Simulation summary

According to DFT (r2SCAN), LaRhNiGa2 (space group P4/nmm) has a cell length a of 4.298 Å and a unit cell dimension c of 9.719 Å.